Computed values

Task: estimate the DFT-LDA result for Pd₅Zn (Cmmm, no. 65) (remark: doubtful: it includes the strain energy of another functional's geometry).
Answer: enthalpy of formation -0.22 eV atom⁻¹